Crystal  Space group  Case  Theory  Remark  Result
PtSi growth on Si-terminated PtSi(011) (unit cell with b < a < c) by thermal ALD with PtF6 dosed first and SiH2I2 second  -  doses: 10 Pa for 2 s then 100 Pa for 10 s, with 5 s purges  a mean-field microkinetic model on RPBE//rev-vdW-DF2 (worse than guessing on published processes)  this model missed its lab check; saturation is unsure, as dense layers rebuild the surface; no growth of PtSi; that may be false, as this functional puts deposition too far uphill; not yet steady  net Pt growth per cycle (300 °C) -0.011 atoms/nm²; net Si growth per cycle (300 °C) -0.011 atoms/nm²; net Pt growth per cycle (400 °C) -0.0094 atoms/nm²; net Si growth per cycle (400 °C) -0.017 atoms/nm²
reaction AlH(OH2)(g) + e⁻ → Al(OH2)⁻(g, rearranged) + H(g)  -  -  r2SCAN-D4//ωB97X-D3(BJ)  not checked against measurements; a structure keeps a stray imaginary mode  thermochemical threshold energy at 0 K 0.14 eV
the bcc W(110) / one sheet of h-BN / bcc W(110) junction  -  listed from the bottom up, matched at 7:9:7 surface cells, strained by up to 1.6%, each crystal's close-packed rows turned from the last one's by 6° then 6°, taking the sheet's zigzag rows  rev-vdW-DF2  the same calculation in r2SCAN missed its lab check; an idealized interface; a layer is distorted or partly rebuilt  work of adhesion (between the h-BN and the upper W) 1.28 J/m²
aluminium nitride  P6_3mc, #186  cleavage fracture on a (10-10) plane decorated with Ga_Al substitutional defects, wurtzite, 1.62 Ga atoms/nm² (1 per 4 primitive surface cells), charge-neutral supercell, cleaved across an interlayer spacing of 1.79 Å, both faces terminated by Al and N  r²SCAN  -  traction (at a rigid opening of 0.25 Å) 37.8 GPa; traction (at a rigid opening of 0.45 Å) 44.1 GPa; traction (at a rigid opening of 0.65 Å) 41.7 GPa; traction (at a rigid opening of 0.9 Å) 34.4 GPa; traction (at a rigid opening of 1.4 Å) 19.1 GPa; traction (at a rigid opening of 2.2 Å) 6.04 GPa
diamond-cubic germanium  Fd-3m, #227  vanadium substitutional, q = -1, 2 unpaired spins, without phonon-carrier scattering  r2SCAN + T-matrix and Boltzmann transport  this method missed its lab check on dopants that give free carriers; leaves out scattering by the defect's spin or reorientation  threshold defect concentration (lowering the lattice thermal conductivity at 300 K by 10%) 1.2e+19 cm⁻³; threshold defect concentration (lowering the lattice thermal conductivity at 300 K by 50%) 2.4e+20 cm⁻³
low-density a-InGaZnO4 model with ρ = 4.75 g·cm⁻³  -  O atom (bonded to 1 In, 1 Ga and 1 Zn; 2.50 Å from the defect) at an O vacancy (charge 0; the missing O was bonded to 1 In and 2 Ga; nearest metals In at 1.6 Å, Ga at 1.6 Å, Ga at 2.5 Å, Ga at 3.3 Å and Ga at 3.6 Å)  r²SCAN  such values missed their lab check; a learned potential made the glass; includes a lasting rearrangement of the glass  quadrupole coupling C_Q of ¹⁷O 5.60 MHz; field-gradient asymmetry η 0.22
amorphous Si4O5N2  -  one CH4 molecule, at one cell's lowest site, centred 2.84 Å from the nearest atom of the undisturbed glass, closest contact H to O 2.54 Å  rev-vdW-DF2 on r2SCAN+rVV10 geometries  not checked against measurements; a learned potential made the glass  solution energy (from the free gas, negative if bound) 0.00 eV
Ti(CH3CH(CH2)CH3)(CH3)Cl2* dissociation to Ti(CH3)Cl2* and CH3CH(CH2)CH3* on Al-terminated Al3Ti(110)  -  -  r2SCAN+rVV10//rev-vdW-DF2  the same calculation in rev-vdW-DF2 missed its lab check  activation barrier from the adsorbed reactant 0.53 eV